Calculated properties

| compound | space group | system | method | result |
|---|---|---|---|---|
| 1T-hafnium disulfide | P-3m1, no. 164 | pressurized to 8 GPa | optB88-vdW | atomic volume 19.5 Å³/atom |
| Al2In2Sc3N7 | R-3m, no. 166 | -1% biaxial strain parallel to (0001) | r2SCAN meta-GGA | strain-induced change in total energy 3.562 meV/atom; mean biaxial stress (tension positive) -5.364 GPa |